Calculations on Ca2SrBaAs2O (I4mm, No. 107) with HSE06 yield a ρ of 4.320 g/cm³, a mean distance to the closest neighbouring atom of 2.708 Å, a unit cell dimension a of 4.667 Å, a unit cell dimension c of 16.62 Å and a mean distance between the arsenic site and the 9 closest atoms of 3.277 Å.
With r²SCAN, we obtain for HfCdAg2SSe3 (Amm2, No. 38) a ρ of 5.936 g/cm³, a mean distance to the closest neighbouring atom of 2.500 Å, a unit cell dimension a of 8.448 Å, a b of 8.293 Å, a unit cell dimension c of 12.39 Å and a mean distance between the hafnium site and the 4 closest atoms of 2.511 Å.
With PBEsol, we obtain for Hf3AgCu2Zn3 intermetallic (P-62m, No. 189) a ρ of 11.14 g/cm³, a mean distance to the closest neighbouring atom of 2.601 Å, a unit cell dimension a of 6.945 Å, a unit cell dimension c of 3.449 Å and a mean distance between the silver site and the 9 closest atoms of 2.670 Å.
Calculations on AgHgS (silver mercury sulfide) (Ima2, No. 46) with r2SCAN+D3(BJ) yield a ρ of 7.532 g/cm³, a mean distance to the closest neighbouring atom of 2.493 Å, a unit cell dimension a of 7.653 Å and a mean distance between the mercury site and the 2 closest atoms of 2.667 Å.
With r²SCAN, we obtain for MgPb2ZnTe4 (P3m1) a ρ of 5.512 g/cm³, a mean distance to the closest neighbouring atom of 2.826 Å, a unit cell dimension a of 4.475 Å, a unit cell dimension c of 17.62 Å and a mean distance between the lead site and the 4 closest atoms of 3.173 Å.
With PBEsol, we obtain for InC4O2F2 (P-1, No. 2) a ρ of 3.258 g/cm³, a mean distance to the closest neighbouring atom of 1.459 Å, a unit cell dimension a of 3.457 Å, a b of 7.109 Å, a unit cell dimension c of 10.24 Å and a mean distance between the indium site and the 10 closest atoms of 2.991 Å.
Calculations on Rh7Cd (Fm-3m) with PBEsol yield a ρ of 12.29 g/cm³, a mean distance to the closest neighbouring atom of 2.710 Å, a unit cell dimension a of 7.664 Å and a mean distance between the cadmium site and the 12 closest atoms of 2.710 Å.
Calculations on Co6AgRu2Al6 (Fmmm) with PBEsol yield a ρ of 7.451 g/cm³, a mean distance to the closest neighbouring atom of 2.457 Å, a unit cell dimension a of 4.083 Å, a b of 12.26 Å, a unit cell dimension c of 14.70 Å and a mean distance between the ruthenium site and the 14 closest atoms of 2.740 Å.
Calculations on antiperovskite InTi3N (-1% biaxial strain parallel to (001)) with r²SCAN yield a ρ of 6.138 g/cm³, a mean distance to the closest neighbouring atom of 2.259 Å, a d_min(Ti–first shell) of 2.073 Å, a maximum first-shell Ti–neighbour separation r_max of 2.144 Å and an ε_⊥ (normal to the (001) plane) of 2.382 %. When unstrained InTi3N (cubic, Pm-3m) is measured, the density is 6.15 g/cm³ (X-ray density).
Calculations on PdCo2Pt5Ni2 (P2/m) with PBEsol yield a ρ of 16.43 g/cm³, a mean distance to the closest neighbouring atom of 2.602 Å, a unit cell dimension a of 4.572 Å, a b of 2.685 Å, a unit cell dimension c of 10.91 Å and a cell angle beta (conventional cell) of 96.55 deg.
With r²SCAN, we obtain for SnZn3Se2Te2 (P4/mmm, No. 123) a ρ of 6.412 g/cm³, a mean distance to the closest neighbouring atom of 2.704 Å, a unit cell dimension a of 4.141 Å, a unit cell dimension c of 10.99 Å and a mean distance between the zinc site and the 6 closest atoms of 2.856 Å.
Calculations on FePt3Pd8 intermetallic (P2/m, No. 10) with PBEsol yield a ρ of 14.30 g/cm³, a mean distance to the closest neighbouring atom of 2.696 Å, a unit cell dimension a of 5.472 Å, a b of 3.859 Å, a unit cell dimension c of 8.646 Å and a cell angle beta (conventional cell) of 108.3 deg.
Calculations on Ca3Cu7MgZn (R-3m) (R-3m order with 100% unlike pairs) with r²SCAN yield a ρ of 5.381 g/cm³, a mean distance to the closest neighbouring atom of 2.676 Å, a unit cell dimension a of 5.268 Å and a unit cell dimension c of 50.44 Å.
Calculations on Sc2CrIr9 (P4/mmm) with r²SCAN yield a ρ of 17.62 g/cm³, a mean distance to the closest neighbouring atom of 2.707 Å, a unit cell dimension a of 3.881 Å, a unit cell dimension c of 11.71 Å and a mean distance between the iridium site and the 12 closest atoms of 2.750 Å.
With r²SCAN, we obtain for BeHgGe2As4 (I-42m) a ρ of 6.072 g/cm³, a mean distance to the closest neighbouring atom of 2.347 Å, a unit cell dimension a of 5.649 Å, a unit cell dimension c of 11.22 Å and a mean distance between the mercury site and the 4 closest atoms of 2.588 Å.
With HSE06, we obtain for Zn8SSe7 (P3m1) a ρ of 5.057 g/cm³, a mean distance to the closest neighbouring atom of 2.442 Å, a unit cell dimension a of 4.000 Å, a unit cell dimension c of 26.25 Å and a mean distance between the zinc site and the 4 closest atoms of 2.454 Å.
With r2SCAN+D3(BJ), we obtain for GaAlP2 (gallium aluminum phosphide) (P63mc, No. 186) a ρ of 3.392 g/cm³, a mean distance to the closest neighbouring atom of 2.334 Å, a unit cell dimension a of 3.779 Å, a unit cell dimension c of 12.56 Å and an average P-site bond length (first coordination sphere) of 2.342 Å.
Calculations on Sn3Ge5Se8 (Cm, No. 8) with PBEsol yield a ρ of 5.996 g/cm³, a mean distance to the closest neighbouring atom of 2.728 Å, a unit cell dimension a of 7.057 Å, a b of 4.016 Å, a unit cell dimension c of 26.49 Å and a cell angle beta (conventional cell) of 94.62 deg.
With r²SCAN, we obtain for Rh3VAs4 (Pm) a ρ of 8.726 g/cm³, a mean distance to the closest neighbouring atom of 2.457 Å, a unit cell dimension a of 5.633 Å, a b of 3.592 Å, a unit cell dimension c of 6.202 Å and a cell angle beta (conventional cell) of 90.78 deg.
Calculations on Zn3Pb3Se5Te (P3m1, No. 156) with r²SCAN yield a ρ of 5.997 g/cm³, a mean distance to the closest neighbouring atom of 2.634 Å, a unit cell dimension a of 4.176 Å, a unit cell dimension c of 24.57 Å and a mean distance between the lead site and the 4 closest atoms of 2.986 Å.
Calculations on NaInAs (sodium indium arsenide) (C2/m, No. 12) with PBEsol yield a ρ of 4.428 g/cm³, a mean distance to the closest neighbouring atom of 2.789 Å, a unit cell dimension a of 10.35 Å, a b of 4.214 Å, a unit cell dimension c of 7.452 Å and a cell angle beta (conventional cell) of 101.1 deg.
Calculations on C3Te2 (Cmce) (at 8 GPa) with r2SCAN+D3(BJ) yield a ρ of 6.138 g/cm³, a mean distance to the closest neighbouring atom of 1.635 Å, a d_min(C–first shell) of 1.300 Å, a maximum first-shell C–neighbour separation r_max of 1.300 Å and a relative change in volume ΔV/V_0 of -39.08 %.
Calculations on Ni6BBi2 (Fm-3m, No. 225) (uniaxial [110] strain of +1%) with r²SCAN yield a ρ of 11.04 g/cm³, a mean distance to the closest neighbouring atom of 2.141 Å, a d_min(B–first shell) of 1.972 Å, a maximum first-shell B–neighbour separation r_max of 1.974 Å and a mean ε_trans of -0.439 %.
Calculations on NaAlSSe (R3m) with PBEsol yield a ρ of 3.471 g/cm³, a mean distance to the closest neighbouring atom of 2.581 Å, a unit cell dimension a of 3.636 Å, a unit cell dimension c of 20.18 Å and a mean distance between the aluminum site and the 6 closest atoms of 2.504 Å.
Calculations on Ga4SbAs3 (Pm, No. 6) with HSE06 yield a ρ of 5.339 g/cm³ and a mean distance to the closest neighbouring atom of 2.479 Å.
With r²SCAN, we obtain for HfTi3V8N4 (I4mm) a ρ of 6.810 g/cm³, a mean distance to the closest neighbouring atom of 2.140 Å, a unit cell dimension a of 4.340 Å, a unit cell dimension c of 20.34 Å and a mean distance between the hafnium site and the 5 closest atoms of 2.165 Å.
With r2SCAN+rVV10, we obtain for Mo2TiSSe5 (P3m1, No. 156) a ρ of 5.992 g/cm³, a mean distance to the closest neighbouring atom of 2.516 Å, a unit cell dimension a of 3.389 Å, a unit cell dimension c of 18.57 Å and a mean distance between the molybdenum site and the 6 closest atoms of 2.526 Å.
Calculations on MgSc2TiO (magnesium scandium titanium oxide) (P4/mmm, No. 123) with r²SCAN yield a ρ of 3.516 g/cm³, a mean distance to the closest neighbouring atom of 2.349 Å, a unit cell dimension a of 4.474 Å, a unit cell dimension c of 4.201 Å and a mean distance between the titanium site and the 2 closest atoms of 2.100 Å.
With PBEsol, we obtain for CoRhPtNi intermetallic (Pmmm, No. 47) a ρ of 13.66 g/cm³, a mean distance to the closest neighbouring atom of 2.583 Å, a unit cell dimension a of 3.575 Å, a b of 3.729 Å, a unit cell dimension c of 3.789 Å and a mean distance between the cobalt site and the 12 closest atoms of 2.615 Å.
Calculations on Ru4Ag2CuNi5 intermetallic (Cm, No. 8) (Cm chemical order, 33% hetero-pairs) with r²SCAN yield a ρ of 10.29 g/cm³, a mean distance to the closest neighbouring atom of 2.563 Å, a unit cell dimension a of 5.289 Å, a b of 8.608 Å, a unit cell dimension c of 7.053 Å and a cell angle beta (conventional cell) of 100.8 deg.
Calculations on Nb2CrCN2 (P-3m1, No. 164) with r²SCAN yield a ρ of 7.388 g/cm³, a mean distance to the closest neighbouring atom of 2.142 Å, a unit cell dimension a of 3.103 Å, a unit cell dimension c of 7.491 Å and a mean distance between the chromium site and the 6 closest atoms of 2.123 Å.
Calculations on Ga2Rb2As2O (C2/m, No. 12) with HSE06 yield a ρ of 4.561 g/cm³, a mean distance to the closest neighbouring atom of 2.401 Å, a unit cell dimension a of 12.18 Å, a b of 4.059 Å, a unit cell dimension c of 8.121 Å and a cell angle beta (conventional cell) of 120.3 deg.